First-principles data

Compound; Case; Theory; Remark; Result
I4/mmm TiAl3(112) on C2/c ZnSiO3(110); -; r²SCAN+rVV10 with HSE06 band edges; this method failed a lab check: a barrier's change between two metals on one substrate; "ΦBn 1.79 eV; ΦBp 3.76 eV"
Fm-3m PtSn2(110) on R-3c PrAlO3(10-14); -; r²SCAN+rVV10 with HSE06 band edges; "this method failed a lab check: a barrier's change between two metals on one substrate; 4f levels left out"; "ΦBn 1.19 eV; ΦBp 4.25 eV"
film of zircon-type calcium chromate (100) on α-GaGeTe(0001); -; r²SCAN+rVV10; -; "work of separation per unit area 0.29 J m-2; shortest distance across the interface 3.17 Å; interfacial dipole energy 0.55 eV"
film of marcasite-type copper diselenide (010) on orthorhombic indium(I) iodide (010); -; r²SCAN+rVV10; this method failed a lab check: work of separation; work of separation per unit area 0.34 J m-2
film of orthorhombic tin sesquisulfide (001) on β-BaCu4S3(011); -; r²SCAN+rVV10; -; "work of separation per unit area 0.55 J m-2; shortest distance across the interface 2.25 Å; interfacial dipole energy 0.10 eV"
silicon(001)/C49-TiSi2 interface, with Zr segregation; -; r²SCAN with HSE06 band edges; this method failed its lab check; "ΦBn 0.53 eV; ΦBp 0.59 eV"
vanadium electrode on a-ZrO2; -; r2SCAN; a learned potential made the glass; "vacuum WF of the gate electrode with the dielectric removed 3.952 eV; unrelaxed W_sep 3.978 J m-2"
film of cubic CoGa(110) on zircon-type calcium chromate (100); -; r²SCAN+rVV10; this method failed a lab check: work of separation; work of separation per unit area 0.73 J m-2
film of zircon-type hafnium silicate (101) on orthorhombic yttrium borate (100); -; r²SCAN+rVV10; -; "work of separation per unit area 2.39 J m-2; shortest distance across the interface 2.12 Å; interfacial dipole energy -0.01 eV"
R-3m Sb(0001) on P63mc GaN(11-20); -; r²SCAN+rVV10 with HSE06 band edges; this method failed a lab check: a barrier's change between two metals on one substrate; "ΦBn 1.57 eV; ΦBp 1.63 eV"
silicon(110)/dinickel silicide interface, with Sn segregation; -; r²SCAN with HSE06 band edges; this method failed its lab check; "ΦBn 0.36 eV; ΦBp 0.76 eV"
a-B0.8Ta0.2O1.7/Ga2AsP gate stack; -; r²SCAN with hybrid band edges; "a learned potential made the glass; this method failed its lab check"; "ΔEc (B0.8Ta0.2O1.7 relative to Ga2AsP) 1.76 eV; ΔEv (Ga2AsP relative to B0.8Ta0.2O1.7) 3.953 eV"
film of rhombohedral KPrTe2(0001) on cubic zirconia(111); -; r²SCAN+rVV10; -; "work of separation per unit area 0.22 J m-2; shortest distance across the interface 2.87 Å; interfacial dipole energy -0.63 eV"
film of cubic Cu3Au(110) on cubic AuZn(110); -; r²SCAN+rVV10; -; "work of separation per unit area 2.68 J m-2; shortest distance across the interface 2.42 Å; contact potential difference Φ(Cu3Au) − Φ(AuZn) -0.54 eV"
film of WC-type zirconium monotelluride (10-10) on monoclinic CaGa4O7(110); -; r²SCAN+rVV10; this method failed a lab check: work of separation; work of separation per unit area 0.55 J m-2
crystalline Nb3Ni on amorphous HfO2 with 4.5 O/nm² between them; -; r2SCAN; "a learned potential made the glass; this method failed its lab check"; effective work function (EWF) 3.875 eV
film of L21 Co2MnGe(110) on tetragonal Si3Ge(112) [diamond structure (110)]; -; r²SCAN+rVV10; -; "shortest distance across the interface 2.21 Å; interfacial dipole energy -0.07 eV"
Ga2AsSb(001)/rhodium dioxide interface; -; r²SCAN with HSE06 band edges; this method failed its lab check; "ΦBn 0.62 eV; ΦBp -0.20 eV"
NiSi on Si(001), with segregated W; -; r2SCAN; -; interfacial energy per unit area (γ_int) 1.41 J m-2
cubic germanium(110)/tetragonal magnesium silicon arsenide (110) heterojunction, fit 3; -; HSE06; this method missed its lab check; "ΔEv (Ge relative to MgSiAs2) 1.04 eV; ΔEc (Ge relative to MgSiAs2) 0.00 eV"
Fm-3m Ac(100) on Fm-3m Ir(100); -; r²SCAN+rVV10; -; "work of separation per unit area 4.45 J m-2; shortest distance across the interface 3.04 Å; contact potential difference Φ(Ac) − Φ(Ir) -2.90 eV"
barium stannate–potassium tantalate heterointerface grown on PrScO3(001); -; a dielectric-dependent hybrid + spin-orbit coupling; -; "ΔEv (BaSnO3 relative to KTaO3) -0.426 eV; computed Eg(BaSnO3) 3.555 eV; computed Eg(KTaO3) 3.677 eV"
orthorhombic calcium sulfate (001)/cubic aluminum phosphide (110) heterojunction; -; r²SCAN+rVV10 with HSE06 band edges; -; "ΔEv (CaSO4 relative to AlP) -3.24 eV; ΔEc (CaSO4 relative to AlP) 2.71 eV"
CuAu(101) bonded to niobium disilicide (11−21) (C40 type); -; r²SCAN+rVV10; -; "interface separation energy 2.70 J m-2; effective work of adhesion min(W_sep, 2γ_metal) 2.70 J m-2; contact angle 23 degrees; interface spacing 1.87 Å"
ZnPS3/tungsten diselenide van der Waals heterostructure; -; r²SCAN+rVV10; -; "binding energy Eb 15.64 meV Å⁻²; interlayer separation 3.546 Å; interface dipole potential step -0.03 eV"
F-terminated diamond(110)/Cr3Ga interface; -; r2SCAN; -; interfacial energy per unit area (γ_int) -2.76 J m-2
skutterudite cobalt triantimonide (110)/cubic silicon(110) heterojunction; -; r²SCAN+rVV10 with HSE06 band edges; -; "ΔEv (CoSb3 relative to Si) 0.30 eV; ΔEc (CoSb3 relative to Si) -0.02 eV"
amorphous SiO2/largely crystalline HfO2 with an oxide layer of 50% W and 50% Zr, at 10.9×10¹⁴ cations/cm²; -; r²SCAN with HSE06's opening; "a learned potential made the glass; this method failed its lab check"; computed VBM-to-CBM gap of the slab 3.839 eV
WSi2(110)/Si(001) interface with Sc substituted for W; 1.12 × 10¹⁴ atoms per square centimeter; HSE06; "another sort of site lies lower; a lone dopant may differ; an idealized interface; the same calculation in r2SCAN failed its lab check"; "electron SBH 0.85 eV; Schottky barrier height to p-type material, φBp 0.30 eV"
largely disordered Be3W electrode on a-Al2O3, with 2 O/nm² at the interface; -; r²SCAN with HSE06 band edges; "a learned potential made the glass; doubtful"; ΦBp 4.316 eV
film of cubic AuZn(110) on rhombohedral boron subarsenide (10-11); -; r²SCAN+rVV10; -; "shortest distance across the interface 2.21 Å; interfacial dipole energy -0.55 eV"
Sn on Ga2AsP(001); -; r2SCAN; -; interfacial energy per unit area (γ_int) 0.40 J m-2